First-principles data

Within r²SCAN+rVV10, Sr8CoBi3N3 in P4/mmm (remark: the magnetic order is undecided) is found to have a net moment of 0.20 μB/atom.
Within BEEF-vdW, tetragonal La$_{2}$Sn$_{2}$Te in I4/mmm, #139 is found to have a volume of 32.4 Å³/atom.
orthorhombic Zr$_{2}$Ir$_{3}$Pt$_{3}$ in Pmmm, #47 was studied in DFT (r2SCAN), where its calculated band gap equals 0.00 eV.
Within DFT (r2SCAN), Al2W3N6 in Cmcm is found to have a shear modulus of 113 GPa and a Young's modulus of 292 GPa.
MgB8H6 in C2/m was studied in DFT (r2SCAN), where its calculated band gap equals 2.99 eV.
Within r²SCAN+rVV10, Mg2WSe5 in Pc is found to have a volume of 22.8 Å³/atom.
Within r²SCAN+U, TlFeO(CO3) in Pbcm is found to have an energy of formation of -1.43 eV/atom.
Within HSE06, with r²SCAN's spin-orbit correction, AgZn2InTe4 in I-4 (light: sun, lifetime: 1, gap: HSE06, bands: semilocal) is found to have a calculated band gap in the cell of 1.11 eV.
Within r²SCAN+rVV10, orthorhombic MgTaSbO$_{6}$ in Pbcn, #60 is found to have a net moment of 0.00 μB/atom.
Within r²SCAN+rVV10, tetragonal YCuAlP in P$\bar{4}$m2, #115 is found to have a volume of 18.3 Å³/atom.
The (010) surface of Zr3N in Pnma was studied in learned potential, on a structure that it relaxed and DFT didn't, where its adsorption energy of H by a learned potential, on a structure that it relaxed and DFT didn't equals -1.05 eV, its adsorption energy of N by a learned potential, on a structure that it relaxed and DFT didn't equals -3.34 eV and its adsorption energy of H less that of N by a learned potential, on a structure that it relaxed and DFT didn't equals 2.29 eV.
Within DFT (r2SCAN), a (11$\bar{2}$) slab of monoclinic Ni$_{2}$Pd$_{7}$Sb in C2/m, #12 is found to have a surface energy of 1.36 J/m2.
rhombohedral Ba$_{2}$Fe$_{3}$O$_{7}$ in R3m, #160 was studied in DFT (r2SCAN), where its volume equals 18.4 Å³/atom.
monoclinic CuNi$_{2}$O$_{3}$ in C2/c, #15 was studied in r²SCAN+U, where its density equals 6.78 g/cm³ and its energy above competing phases equals 41 meV/atom.
Within PBEsol+DMFT at 600 K with a fixed double counting, paramagnetic, tetragonal Ti$_{5}$Mn$_{4}$ in I4/mmm, #139 (double counting: fixed, bands: pbesol, kelvin: 600) is found to have a paramagnet's gap by DMFT of 0.0 eV, a mass enhancement by DMFT of 1.40, an electronic heat capacity coefficient γ by DMFT, per formula unit of 30.4 mJ/(mol K²), a paramagnet's largest lasting local moment along one axis by DMFT of 0.50 μB and a largest instantaneous local moment along one axis by DMFT of 2.11 μB.
cubic ZnGa$_{2}$S$_{4}$ in Fd$\bar{3}$m, #227 was studied in DFT (r2SCAN), where its shear modulus equals 41 GPa and its Young's modulus equals 106 GPa.